DFT results

r2SCAN run on Ti2W3Re2Os (space group R-3m), (01-12) surface plane finished: work function = 4.05 eV
r2SCAN+rVV10 run on InSb3O6 (space group P21/c), (100) surface plane finished: surface energy = 0.45 J/m²
r2SCAN run on Rb4O (space group Cmmm), spin-orbit: if heavy finished: resistivity at 300 K of a square wire 8 nm wide in r2SCAN, with any correction for spin-orbit coupling = 36.4 μΩ cm
r2SCAN+rVV10 run on SbTe5 (space group P2/m), (102) surface finished: surface energy = 0.40 J/m²
HSE06 run on ordered Hg0.5Zn0.5Te (space group Pna21) finished: theoretical least direct gap = 1.00 eV, density = 6.77 g/cm³, energy above competing phases = 9 meV/atom
r2SCAN run on rock-salt zirconium monophosphide finished: net moment = 0.00 μB per atom
HSE06 run on K2Pd3PtSe6 (space group P-3m1) finished: theoretical least direct gap = 1.93 eV
r2SCAN run on CaTiTeO6 (space group P312), (11-22) surface plane finished: surface energy = 0.99 J/m²
r2SCAN run on AlHf7N8 (space group P3m1) finished: width of the clear window above the lowest plasmon = 0.00 eV, width of the hyperbolic range of photon energy = 0.34 eV, chroma C* = 16, lightness L* = 94, redness a* = -2, yellowness b* = 16
r2SCAN run on Mg2MoO4 (space group Fd-3m), (310) surface finished: surface energy = 1.30 J/m²
an independent-particle absorption spectrum (r2SCAN+rVV10, shifted to HSE06's gap) run on MgP3Te (space group P21) finished: theoretical height of the onset of absorption above the band gap = 0.00 eV, birefringence at 589 nm = 0.176, refractive index at 589 nm = 2.96
r2SCAN+rVV10 run on BeB10C4 (space group C2) finished: shear modulus = 215 GPa, Young's modulus = 492 GPa
PBEsol run on Cu3TeSe2 (space group Imm2), (101) surface plane finished: surface energy = 0.27 J/m²
r2SCAN run on LiMgGa (space group P4/nmm) finished: width of the hyperbolic range of photon energy = 0.00 eV, chroma C* = 7, lightness L* = 84, redness a* = -3, yellowness b* = -7, least plasma energy over polarisations = 4.39 eV
AMSET without the carriers' screening of phonons (r2SCAN's bands fitted to HSE06's, with spin-orbit coupling) run on In4Se2S (space group Pnnm), temperature: 300, bands: hse06, carriers: electrons, doping: 19 finished: Seebeck coefficient with 10¹⁹ electrons per cm³ at 300 K by AMSET = -136 μV/K, peak power factor with electrons at 300 K by AMSET = 6.5 μW/(cm K²), peak power factor with electrons at 300 K by AMSET along the best axis = 10.0 μW/(cm K²), ratio of the best axis's peak power factor with electrons at 300 K by AMSET to the worst axis's at that doping = 2.1, peak figure of merit with electrons at 300 K for an assumed lattice = 0.15
HSE06 run on Hg3TeO6 (space group Ia-3d) finished: theoretical band gap = 2.14 eV
r2SCAN+rVV10 run on Cs9In5As8 (space group Ccce) finished: energy of formation = -0.59 eV per atom
a learned potential, Reuss's bound at 300 K, on a structure that the potential relaxed and DFT didn't run on Ti3Fe2Ga (space group Fd-3m) finished: Reuss bulk modulus at 300 K by a learned potential = 138.5 GPa
HSE06 run on CsHg2AlSe4 (space group P3121), temperature: 300 finished: lattice thermal conductivity along c at 300 K by the Boltzmann equation in HSE06 = 0.14 W/(m K)
r2SCAN run on thallium(I) phosphate (space group P63) finished: net moment = 0.00 μB per atom
r2SCAN+rVV10 run on AgGaHfS4 (space group Imma) finished: theoretical band gap = 0.00 eV
an optimally tuned hybrid (PBE-based) run on Bi3S4Cl (space group C2/m) finished: tuned share of exact exchange at short range = 21.5 %, spread of the Wannier function that it's tuned on = 3.04 Å²
r2SCAN run on Co2Al4O9 (space group C2/m) finished: lattice thermal conductivity in its best direction at 300 K by the Boltzmann equation in r2SCAN = 57.53 W/(m K)
r2SCAN+rVV10 run on RhTa13O34 (space group P1) finished: bulk modulus = 164 GPa
r2SCAN run on PrNiC2 (space group Amm2) finished: energy of formation = -0.33 eV per atom
Boltzmann equation in the hybrid HSE06, with Sr's mass set to 40.1 run on SrCaS2 (space group R-3m), temperature: 300, mass of: Sr, mass: 40.1 finished: share of the lattice thermal conductivity that is tunnelling between modes at 300 K by the Boltzmann equation in HSE06, with one element's mass changed = 1.13 %, share of the heat-carrying phonons' scattering that is by four-phonon collisions at 300 K by the Boltzmann equation in HSE06, with one element's mass changed = 18.5 %, free path beyond which half of the heat is carried at 300 K by the Boltzmann equation in HSE06, with one element's mass changed = 32.9 nm, lattice thermal conductivity along a at 300 K by the Boltzmann equation in HSE06, with one element's mass changed = 16.56 W/(m K), lattice thermal conductivity along b at 300 K by the Boltzmann equation in HSE06, with one element's mass changed = 16.56 W/(m K), lattice thermal conductivity along c at 300 K by the Boltzmann equation in HSE06, with one element's mass changed = 17.48 W/(m K)
r2SCAN run on LuAgMgTe3 (space group R3m) finished: density = 5.98 g/cm³, energy above competing phases = 29 meV/atom, cohesive energy = 3.61 eV/atom
r2SCAN+rVV10 run on Cu3Au-type La3In finished: energy of formation = -0.39 eV per atom
r2SCAN run on PtAu2Al6 (space group I4/mcm) finished: net moment = 0.00 μB per atom
r2SCAN with the gap of HSE06, with independent particles run on CuGaGeSiAs2P2 (space group P1) finished: highest principal refractive index at 1550 nm = 3.59
HSE06 run on InGaGeAs2 (space group Imm2) finished: theoretical least direct gap = 0.63 eV
HSEsol run on LiCuSc2O2Se2 (space group P-4m2) finished: theoretical least direct gap = 2.83 eV, density = 5.06 g/cm³, energy above competing phases = 73 meV/atom